DFT results

Formula & Space group & System & Functional & Remark & Result \\
\hline
Ta–N bond breaking by OH⁻(aq) in the TaO(OH)₂-NHTaO(OH)₂ cluster model of an oxidized Ta nitride surface & - & 3 additional explicit water molecules, 1 M etchant, hydrolysis & B3LYP-D4/C-PCM & this method missed its lab check; the metal has fewer neighbors than in many solids, so may react far more easily than its film; the metal may hold too few waters; ωB97M-V's barriers on metals are below measured ones; forms with a further bridge, which can be much lower, were left out & G(top) − G(bottom) at 25 °C for the two points that set the ωB97M-V barrier 30.1 kJ/mol \\
gas-phase dissociative ionization e⁻ + Zn(NMe2)2 → Zn(NMe2) + NMe2⁺ + 2 e⁻ & - & - & r²SCAN-D4//ωB97X-D3(BJ) & not checked against measurements; a ground state's spin is unsure; the ion is taken intact, though it has a lower isomer & 0 K thermochemical threshold energy 11.34 eV \\
InGaZnO₄ (amorphous, low density, 4.75 g/cm³) & - & O atom (bonded to 1 In and 2 Ga; to 1 In, 1 Ga and 1 Zn without the defect; 1.56 Å from the defect) at an O vacancy (charge 0; the missing O was bonded to 2 Ga and 1 Zn; nearest metals Ga at 2.1 Å, Ga at 2.4 Å, Zn at 2.6 Å, In at 3.6 Å and In at 3.6 Å) & r²SCAN & not checked against measurements; a learned potential made the glass; with the core hole its sign may differ & O 1s binding energy shift in the initial-state approximation, relative to the O mean in the pristine film 0.41 eV; initial-state O 1s core-level binding energy shift relative to the same atom in the defect-free structure -0.22 eV \\
the reaction CH3CH(CH3)NC(CH3)NC(CH3)2O* → CH3CH(CH3)NC(CH3)N* + CH3C(CH3)O* on Cu(111) & - & - & harmonic transition-state theory on RPBE//rev-vdW-DF2 & - & log10 of the forward rate constant in s⁻¹ at 200 °C 5.1; log10 of the forward rate constant in s⁻¹ at 300 °C 6.6; log10 of the forward rate constant in s⁻¹ at 400 °C 7.6; log10 of the backward rate constant in site⁻¹ s⁻¹ at 300 °C and unit coverages -0.2 \\
monoclinic hafnium oxide & - & Ag interstitial, charge-state-specific ground-state geometry & r²SCAN & not checked against measurements & lowest principal value of the force dipole tensor at defect charge q = +1, Fermi level at the top of the valence band (positive when it dilates the crystal) 8.4 eV; intermediate principal value of the elastic dipole tensor (positive = expansive) for charge state +1, Fermi level at the VBM 15.6 eV; P1 in the +1 charge state for EF = Ev (elastic dipole principal values ordered P1 ≥ P2 ≥ P3, positive for dilatation of the crystal) 19.0 eV \\
rutile (titanium dioxide) & - & Al substitutional on Ti, charge +1, spin 1, about Cs symmetry, nucleus: O with 1 Al at 1.95 Å and 2 Ti at 2.15 Å, with the most spin, mean of 2 alike & r²SCAN on HSE06 geometries & in a test radical the isotropic part was over 25% off the all-electron value & isotropic hyperfine parameter a for ¹⁷O -48.5 MHz; ¹⁷O anisotropic HFCC A_aniso (A∥ = A_iso + 2A_aniso) -59.8 MHz \\
a-Ga-Zn-O (cation ratio Ga:Zn = 1:5) & - & Zn atom (neighbours O at 1.96, 1.99 and 2.02 Å; H at 1.70 Å; nearest metal Zn at 2.80 Å; 1.7 Å from the defect) at interstitial H (charge -1; as H on metal; nearest metals Zn at 1.7 Å, Zn at 1.8 Å, Zn at 2.6 Å, Zn at 3.3 Å and Zn at 3.3 Å) & r²SCAN & not checked against measurements; a learned potential made the glass; usually not the lowest form at this charge; without the cell's charged background, about 0.2 eV higher per unit of positive charge; with the core hole its sign may differ & Zn 1s binding energy shift in the initial-state approximation, relative to the Zn mean in the pristine film 0.42 eV; initial-state Zn 1s core-level binding energy shift relative to the same atom in the defect-free structure 0.24 eV \\
Mg and Ge co-doped wurtzite AlN (8.33% and 8.33% of cation sites, respectively) & - & fully relaxed, single Al₄₀Mg₄Ge₄N₄₈ SQS, single domain & LDA & not checked against measurements & e33 1.60 C/m2; e31 -0.64 C/m2; e15 -0.37 C/m2; effective piezoelectric stress coefficient e31,f of a clamped film -1.14 C/m2 \\
AlF₃/α-AlF₃(01-12) with one AlF₃ unit added & - & reaction Al* + 3 F* + 2 SiH4(g) → AlH2F(g) + 2 SiH3F(g) at the added Al atom (originally bonded to 5 F), A = 1.92 nm² per surface cell & RPBE//r²SCAN+rVV10 & r2SCAN+rVV10 missed its lab check on which materials etch & overall reaction energy per atom removed 2.96 eV \\
a-In–Ga–Zn–O with cation ratio In:Ga:Zn = 4:1:1 & - & O atom (bonded to 2 In and 1 Ga; 2.63 Å from the defect) at an O vacancy holding one H (charge +1; as H on metal; the missing O was bonded to 4 In; nearest metals In at 2.0 Å, In at 2.3 Å, In at 2.6 Å, In at 2.6 Å and In at 3.5 Å) & LAK on r²SCAN geometries & such values missed their lab check; a learned potential made the glass & ¹⁷O QCC (C_Q) 3.51 MHz \\
wurtzite GaN & P63mc & interstitial N next to interstitial N, charge +1, spin 1/2, about C1 symmetry, nucleus: Ga with 4 N at 1.91 to 1.95 Å, 2.73 Å from the atom with the most spin & r²SCAN on HSE06 geometries & - & CQ(⁶⁹Ga) 14.0 MHz; spin-up minus spin-down electron count in the atom's Voronoi cell 0.015 electrons \\
HfH₂Cl₂⁻(g) → HfH₂Cl(g) + Cl⁻(g) & - & - & ωB97M-V//ωB97X-D3(BJ) & not checked against measurements & dissociation energy (T = 0 K) 2.84 eV \\